Calculated properties

DFT-PBEsol predicts that the band of the Si-O stretch of OH bonded to Hf and Si (one mode per cell) at the reacting site after the step O-H* + HfCl4 → O-HfCl3* + HCl on alpha-quartz SiO₂(0001) carrying 9.7 geminal silanols per square nanometre (in-plane cell area of 1.4 nm²) (remark: the product may have lower forms) has an average length of the bonds undergoing the stretching vibration of 1.682 Å.